First-principles data

## BiSbTe$_{3}$ (P2/m, No. 10), Ru atom occupying a Sb lattice site, an ordered alloy
DD-RSH-CAM results
shortest Ru–Te bond length, q = -1: 2.69 Å
Ru off-site displacement, q = -1: 0.25 Å